[r²SCAN on r²SCAN+rVV10 geometries] amorphous HfO2 with 6.7 OH per nm², surface Hf atom (bonded to 6 O, and to O of the adsorbate; 2.3 Å below the adsorbate-free surface's top heavy atom; one of 2 alike) beside intact adsorbed butanal, coverage 0.84 per nm² (remark: one small patch, and a learned potential made the glass; a bond of the surface opens): Bader charge of Hf (ground state) = 2.67 e, Bader charge of Hf (with the core hole, counting its charge) = 2.82 e, range of the initial-state Hf 4f7/2 shifts over the like atoms (highest less lowest) = 0.17 eV
[RPBE on rescaled r²SCAN geometries] CoSi2 (Fm-3m, No. 225), freestanding (100) thin film (t = 1.24 nm), thickness 9 atomic layers, two Si-terminated surfaces, T = 300 K, I ∥ [001] (remark: not checked against measurements): ballistic conductance per width = 14.9 G₀/nm, ballistic conductance per cross-sectional area = 0.916 ×10¹⁵ S/m², ratio to the bulk's ballistic conductance per area = 1.16, ratio to the bulk's conductivity (at the same constant relaxation time) = 0.943
[r²SCAN+rVV10] clean (110) facet of Mo, reaction [C6H17N2Si]* + Mo(cht)(CO)3 → [C6H17N2Si]Mo(cht)(CO)2* + CO (Mo(cht)(CO)3 = tricarbonyl(cycloheptatriene)molybdenum) at a full inhibitor layer of bis(dimethylamino)dimethylsilane (bound by SiMe2(NMe2)2 → SiC6H17N2* + ½ H2; 2.0 per nm²), 1.54 nm² supercell (remark: an unconfirmed saddle): Bader charge of the reacting N atom at the transition state = -1.43 e, Bader charge of the reacting Mo atom at the transition state = 1.41 e, Bader charge of the reacting C atom at the transition state = 1.02 e
[B2GP-PLYP-D3(BJ)//ωB97X-D3(BJ)] gaseous Zn(MeCp), name: (methylcyclopentadienyl)zinc (remark: not checked against measurements): vertical ionization energy = 7.73 eV, adiabatic ionization energy = 7.40 eV, vertical electron affinity = 1.18 eV, adiabatic electron affinity (the anion is rearranged) = 1.86 eV, anion vertical detachment energy (the anion is rearranged) = 2.69 eV
[scalar-relativistic Hartree-Fock] an isolated pair of neutral Cd and Tl atoms, lowest electronic state found, head-on collision, by centre-of-mass energy (remark: not checked against measurements): distance of closest approach (at 300 eV) = 1.027 Å, distance of closest approach (at 1000 eV) = 0.766 Å, distance of closest approach (at 3000 eV) = 0.562 Å
[r²SCAN+rVV10] parallel-aligned WS2 bilayer with the top layer shifted halfway from AbA BcB to AbA CaC stacking, biaxial strain ε = -2%, site order: bottom to top, uppercase = anion (remark: not checked against measurements): energy relative to AbA BcB stacking = 12.68 meV per unit cell, interlayer spacing between the facing atomic planes = 3.259 Å
[r²SCAN molecular dynamics] (110)-oriented Si slab with each top Si atom singly terminated by H, recoil ejection of SiH from the surface, kick 50° from the outward normal at a random open azimuth to the group SiH as a whole, which has 3 Si-Si bonds to the surface and whose Si lies 1.22 Å below the highest atom, 1.25 nm² cell at 0 K, one trajectory after a recoil of 12.64 eV: force pulling the SiH back (at 91.21 fs) = 1.01 eV/Å, force pulling the SiH back (at 120.83 fs) = 0.25 eV/Å, force pulling the SiH back (at 155.54 fs) = 0.02 eV/Å
[transition-state theory on ωB97M-V//r²SCAN+rVV10] non-crystalline Si3N4 with 4.3 surface NH2 and 4.3 surface NH per square nanometer, reaction [C2F3O2]* + HfCp(NMe2)3 → NMe2* + [C2F3O2]Hf(C5H5)(NMe2)2 (HfCp(NMe2)3 = (cyclopentadienyl)tris(dimethylamido)hafnium) at a full inhibitor layer of CF3COOH (bound by CF3COOH + NH2* → C2O2F3* + NH3; 3.4 per nm²), 1.16 nm² slab cell, gas phase at 10 Pa (remark: not checked against measurements; a higher saddle may lie on the way; its edge-sharing tetrahedra may be unusually reactive; one patch of a glass that a learned potential made; the slab has a lower form; with estimated vibrations): log10 of the rate constant of the reaction from the adsorbed state in s⁻¹ (250 °C) = -16.8
[HSE06 on r²SCAN geometries] In-Ga-Zn oxide (amorphous, 2:3:1 metal atomic ratio), Ga atom (bonded to 5 O; 3.50 Å from the defect) (the higher in coupling of 2 such) at an O vacancy (charge 0; the missing O was bonded to 1 In and 2 Ga; nearest metals Ga at 1.5 Å, Ga at 1.5 Å, In at 2.3 Å, Ga at 2.7 Å and Ga at 3.5 Å) (remark: such values missed their lab check; a learned potential made the glass): quadrupole coupling C_Q of ⁷¹Ga = -11.6 MHz
[LDA on rescaled PBEsol geometries] Cu (Fm-3m, No. 225), kink on the close-packed B-type step (triangular microfacet) on the (111) surface, calculated on vicinal (13 15 7) with 7.3 Å wide terraces and a kink–kink distance of 8.8 Å, no reconstruction (remark: the same calculation in r2SCAN+rVV10 missed its lab check; not converged with the slab's thickness or the k-mesh): kink formation energy = 162 meV, mean distance between thermal kinks (estimated at 25 °C for independent kinks) = 68 nm, mean distance between thermal kinks (estimated at 200 °C for independent kinks) = 6.9 nm, mean distance between thermal kinks (estimated at 400 °C for independent kinks) = 2.3 nm
[CCSD(T)//ωB97X-D3(BJ)] dissociative ionization of gaseous RuI(CO)2 into Ru(CO)2 + I⁺ + 2 e⁻ by electron impact (remark: not checked against measurements; includes a large, rough spin-orbit shift): thermochemical threshold energy at 0 K = 12.94 eV
[r²SCAN] single Na interstitial in densified amorphous SiO2, E_F at midgap (remark: not checked against measurements; the glass is a bond-switching model): most stable charge state = 1 e
[DD-RSH-CAM] Mg3CdTe4 (P-43m), Mn on Cd's site, an ordered alloy: distance from the Mn atom to its nearest neighbour, Te (charge 0) = 2.81 Å, displacement of the Mn atom from the lattice site (charge 0) = 0.00 Å
[RPBE//rev-vdW-DF2] reaction 2 CoCp2(g) + 5/2 [Al(N(CH3)2)3]2(g) + 5/2 H2(g) → Co2Al5(s) + 15 CH3NCH2(g) + 10 C2H4(g) (remark: this method missed its lab check, putting depositions too far uphill): electronic reaction energy = 13.71 eV, reaction free energy with each gas at 1 bar (200 °C) = -2.75 eV, reaction free energy with each gas at 1 bar (300 °C) = -5.89 eV, reaction free energy with each gas at 1 bar (400 °C) = -9.00 eV
[r²SCAN+rVV10] RuO4 adsorbed on bare AlN(10-10), coverage 1.08 per nm², intact (remark: not checked against measurements; partly dissociated, with a bond stretched by over 18%; the gap nearly closes, so it's sensitive to the cell and method): adsorption energy (negative if bound) = -4.07 eV
[PBEsol] a 4-atom Al cluster on monolayer MoS2, lowest form found, unreacted with the surface (remark: the same calculation in r2SCAN+rVV10 missed its lab check): binding energy per atom against isolated adatoms (positive if bound) = 0.67 eV, energy per atom relative to the bulk metal = 1.49 eV, binding energy per atom against free atoms (positive if bound) = 2.32 eV, energy to split into adsorbed clusters of 2 and 2 atoms = 1.61 eV
[transition-state theory on r²SCAN+rVV10] disordered RuO2 adlayer on Ru(0001) with surface OH coverage of 3.8 per nm² (model of native RuOx on Ru), reaction [C6H5N]H* + Hf(NMe2)4 → [C6H5N]Hf(NMe2)3* + HNMe2 (Hf(NMe2)4 = tetrakis(dimethylamido)hafnium) at a full inhibitor layer of aniline (bound by aniline + OH* → C6H6N* + H2O; 3.8 per nm²), less one molecule per cell,, 1.57 nm² slab cell, gas phase at 10 Pa (remark: not checked against measurements; its electronic state is in doubt; one patch of a glass that a learned potential made; with estimated vibrations): log10 of the net rate per site in s⁻¹, ignoring competing reactions (150 °C) = -1.9, log10 of the net rate per site in s⁻¹, ignoring competing reactions (250 °C) = -2.6, log10 of the net rate per site in s⁻¹, ignoring competing reactions (350 °C) = -3.0
[TASK on r²SCAN+rVV10 geometries] wurtzite-phase Al0.67Sc0.33N(0001) layer between two platinum (111) contacts held at the same potential, 6 cation layers thick, ordered alloy with minority cations in zigzag chains, fcc Pt strained to match the film, abrupt interfaces, single domain (remark: the same calculation in HSE06 missed its lab check; the film is so thin that its interfaces distort its middle): electron barrier (interface that the polarization points away from) = 2.48 eV, electron barrier (interface that the polarization points toward) = 2.70 eV, hole barrier (interface that the polarization points away from) = 1.52 eV, hole barrier (interface that the polarization points toward) = 1.30 eV
[r²SCAN] Si dangling bond (backed by two Si and one O) near the interface of SiO2 on Si(001) under 1.5% biaxial compression, interface 2, 0.8 Å on the Si side, Fermi level at the Si valence-band top, referenced to H2 molecules (remark: one site in one model; not checked against measurements): formation energy from the H-passivated site (charge +1) = 0.80 eV, formation energy from the H-passivated site (charge 0) = 1.00 eV, formation energy from the H-passivated site (charge -1) = 1.96 eV
[ωB97M-V/SMD//B3LYP-D4] first transition state in the aqueous cleavage of the B-F bond of [B(OH)F2-F]⁻ by OH⁻, 3 further explicit waters, etchant at 1 mol/L, dissociative path; at this point: B-F breaks (remark: continuum solvation is poor at so high a charge): B-F Wiberg bond order (bond to the leaving group) = 0.18, intrinsic atomic orbital charge on the central B = 0.99 e, intrinsic atomic orbital charge on the leaving F = -0.67 e
[HSE06-D3(BJ)//r²SCAN+rVV10] (010) YF3 surface, reaction Y(hfac)2* + F* + Hhfac(g) → Y(hfac)3* + HF(g) at a top Y atom (originally bonded to 8 F), 1.66 nm² surface cell (remark: not checked against measurements; a state may be metastable; crowded by its periodic images): reaction energy of the ligand's uptake = 1.48 eV
[transition-state theory on rev-vdW-DF2//r²SCAN+rVV10] clean (0001) facet of Ru, bis(2,4-dimethylpentadienyl)ruthenium adsorbed on a full inhibitor layer of acetylacetone (enol) (bound by Hacac → C5H7O2* + ½ H2; 2.5 per nm²), 1.57 nm² slab cell, gas phase at 10 Pa (remark: not checked against measurements; with estimated vibrations): log10 of the equilibrium fractional coverage by the intact molecule, ignoring reactions (250 °C) = -8.9
[r²SCAN] O-vacancy defect near the interface of an amorphous ZrO2 film on amorphous Al2O3, 1.8 Å into the amorphous ZrO2 from interface 1, total charge +1, reaction: H in the O vacancy → the vacancy + H on a nearby anion (remark: one path at one site in one model; an end point may not be fully relaxed; the products have a lower arrangement; only H's modes are counted; not checked against measurements): zero-point correction to the forward barrier (with hydrogen) = -0.003 eV, zero-point correction to the forward barrier (with deuterium) = -0.002 eV, zero-point correction to the reverse barrier (with hydrogen) = -0.114 eV, zero-point correction to the reverse barrier (with deuterium) = -0.081 eV, zero-point correction to the reaction energy (with hydrogen) = 0.111 eV, zero-point correction to the reaction energy (with deuterium) = 0.078 eV
[PBE0-D3(BJ)//ωB97X-D3(BJ)] the gas-phase dissociation AlMe → Al + CH3 (remark: not checked against measurements): bond dissociation energy at 0 K = 2.94 eV
[HSE06] diamond-cubic Ge (Fd-3m), Rh on Ge's site (remark: a charge may not be stable; a further charge may be stable; this method missed its lab check): highest stable charge = 1 e
[PBEsol ΔSCF on r²SCAN geometries] bixbyite In2O3 (Ia-3), Be on In's site, charge -1, on the In site with 6 O at 2.13 to 2.23 Å, atom: O with 3 In at 2.06 to 2.14 Å, 3.1 Å from the defect (remark: such values missed their lab check): core-level O 1s binding-energy shift (relative to the perfect crystal) = -1.09 eV
[r²SCAN-D4//ωB97X-D3(BJ)] formation of the NH3⁺/CoCl2⁻ ion pair in electron collisions with free CoCl2(NH3) molecules (remark: not checked against measurements): thermochemical threshold energy at 0 K = 8.51 eV
[r²SCAN] CuAl2 (I4/mcm, No. 140), freestanding (110) thin film (t = 0.57 nm), 5-layer slab, Al-terminated on both sides, outermost Al–Al interlayer spacing 1.35 Å before relaxation, ordered O adlayer on the top surface at 4.9 atoms/nm², transport along [1-1-1] at 300 K (remark: not checked against measurements): ballistic conductance per width = 2.64 G₀/nm, ballistic conductance per cross-sectional area = 0.362 ×10¹⁵ S/m², ratio to the bulk's ballistic conductance per area = 0.379, ratio to the bulk's conductivity (at the same constant relaxation time) = 0.269, ratio to the clean film's ballistic conductance (along the same crystal direction) = 0.341
[PBEsol ΔSCF on r²SCAN+rVV10 geometries] amorphous SiO2 with 4.1 OH per nm², C atom (in a molecule with no bond to the surface; bonded to 2 H and 2 C) of intact adsorbed EtCOOH, coverage 0.69 per nm² (remark: not checked against measurements; one small patch, and a learned potential made the glass; the surface is metastable, as it has a lower form): core-level C 1s binding-energy shift (relative to C bonded to 2 H and 2 C in gaseous EtCOOH) = -0.92 eV
[B2GP-PLYP-D3(BJ)//ωB97X-D3(BJ)] ion-pair production in the gas phase (e + WOS → WS⁺ + O⁻ + e) (remark: not checked against measurements; a ground state's spin is unsure; spin-contaminated): thermochemical threshold energy at 0 K = 13.36 eV
[r²SCAN+rVV10] NiAl(110) (clean surface), N atom (bonded to 2 C and Si) of intact adsorbed SiH3(NiPr2), adsorbed at an areal density of 1.08/nm² (remark: partly dissociated, with a bond stretched by over 18%): shortest bond length N-C = 1.48 Å, longest bond length N-C = 1.49 Å, bond length N-Si = 1.75 Å, height above the adsorbate-free surface's top heavy atom = 2.9 Å
[HSE06 on r²SCAN geometries] amorphous In-Ga-Zn oxide (In:Ga:Zn = 3:1:1), O atom (bonded to 4 Zn; 2.81 Å from the defect) at an O vacancy holding two H (charge 0; as two H on metals; the missing O was bonded to 1 In and 3 Zn; nearest metals Zn at 1.9 Å, Zn at 2.1 Å, In at 2.1 Å, Zn at 2.8 Å and Zn at 3.3 Å) (remark: such values missed their lab check; a learned potential made the glass): quadrupole coupling C_Q of ¹⁷O = 0.66 MHz